First-principles data

## bare silicon (100) surface with p(2×2) buckled dimers, reaction SiH(NMe2)3 → SiH(NMe2)2* + NMe2* (dissociative adsorption), 1.18 nm² supercell
RPBE//r2SCAN+rVV10 results
remark: r2SCAN+rVV10 missed its lab check on barriers
activation energy E$_a$ measured from the adsorbed state: 0.45 eV
saddle-point energy relative to the reactant asymptote: 0.45 eV

## interstitial hydrogen near the interface of amorphous Al$_2$O$_3$ on ($\bar{2}$01) β-Ga$_2$O$_3$, 4.3 Å into the β-Ga2O3 from interface 1, bonded to 1 O at charge +1, bonded to 2 Ga at charge -1
HSE06 hybrid DFT results
remark: one site in one model; one charge is only metastable; this method missed its lab check
thermodynamic transition level ε(+1/-1) relative to the β-Ga$_2$O$_3$ VBM: 4.36 eV
transition level below conduction band of β-Ga2O3 (+1/-1): -0.17 eV
thermodynamic transition level ε(+1/-1) relative to the valence band maximum of amorphous Al$_2$O$_3$: 3.67 eV
CTL (+1/-1) depth below the a-Al$_2$O$_3$ CBM: 1.77 eV

## amorphous mixed oxide of indium, gallium and zinc in the atomic proportions 2:1:2, Zn atom (bonded to 4 O; 2.42 Å from the defect) at interstitial H (charge -1; as H on metal; nearest metals In at 1.8 Å, In at 2.0 Å, Zn at 2.4 Å, Zn at 2.7 Å and In at 3.2 Å)
HSE06 on r2SCAN geometries results
remark: such values missed their lab check; a learned potential made the glass; usually not the lowest form at this charge
nuclear quadrupole coupling constant C_Q of ⁶⁷Zn: -16.8 MHz

## CHCNH$_2$ on the θ-CuAl$_2$(101) surface terminated by Al and Cu
optB88-vdW//rev-vdW-DF2 results
remark: the same calculation in rev-vdW-DF2 missed its lab check on binding energies
harmonic ΔG$_{ads}$ at 200 °C, 10 Pa: -1.15 eV
harmonic ΔG$_{ads}$ at 300 °C, 10 Pa: -0.87 eV
harmonic ΔG$_{ads}$ at 400 °C, 10 Pa: -0.60 eV

## SiH$_3$CH$_3$* → CH$_3$* + SiH$_3$* on tetragonal WSi$_2$(112) (Si-terminated) with 16.9 F/nm² preadsorbed, surface cell area 1.24 nm²
harmonic transition-state theory on r2SCAN+rVV10//rev-vdW-DF2 results
remark: the same calculation in rev-vdW-DF2 missed its lab check on clean surfaces' barriers; the layer has a lower arrangement that the search missed; the barrier may be too high, as the path starts above the reactants' lowest state; the surface itself rearranges; counts from the reactant's rearranged layer; the top may be too high, as its layer is in a higher form than the reactant's; may include a further rebuilding of the surface; only an estimate, as no saddle converged
base-10 logarithm of the reaction probability per incident gas molecule at 300 °C, if not blocked by the layer: -54.9

## amorphous mixed oxide of indium, gallium and zinc in the atomic proportions 1:3:6, Ga atom (neighbours O at 1.83, 1.84 and 1.90 Å; H at 1.61 Å; nearest metal Zn at 2.99 Å; 1.61 Å from the defect) at an O vacancy holding one H (charge +1; as H on metal; the missing O was bonded to 2 Ga and 2 Zn; nearest metals Zn at 1.8 Å, Ga at 1.9 Å, Ga at 2.4 Å, Zn at 2.4 Å and Ga at 3.5 Å)
HSE06 ΔSCF on r2SCAN geometries results
remark: not checked against measurements; a learned potential made the glass; without the cell's charged background, about 0.2 eV higher per unit of positive charge
Ga 2p chemical shift in binding energy, referenced to the average of all Ga sites in the defect-free film: 0.58 eV

## decomposition of adsorbed SiH$_4$ to adsorbed SiH$_3$ and adsorbed H on silicon-terminated NbSi$_2$(10$\bar{1}$2) with 13.7 preadsorbed silicon atoms per square nanometer, surface cell area 1.53 nm²
optB88-vdW//rev-vdW-DF2 results
remark: the same calculation in rev-vdW-DF2 missed its lab check on clean surfaces' barriers; the layer has a lower arrangement that the search missed; it binds differently on the clean surface
transition-state energy relative to that on the clean surface, both referenced to the gas phase: 1.05 eV

## cubic O$_3$SrTi, Pt-for-Sr substitution (Pt$_\text{Sr}$)
r2SCAN meta-GGA results
remark: the spin is unsure; this charge state isn't settled
Pt local moment for q = +6 (PAW sphere): 0.47 Bohr magnetons
Pt local moment for q = +5 (PAW sphere): 0.18 Bohr magnetons
Pt local moment for q = +1 (PAW sphere): 0.58 Bohr magnetons